Simulation summary

With DFT-r2SCAN, we obtain for monoclinic BaSr3CaO5 (space group Cm, No. 8) an average distance from Sr to its 6 nearest neighbors of 2.592 Å and an average distance from Ba to its 6 nearest neighbors of 2.670 Å.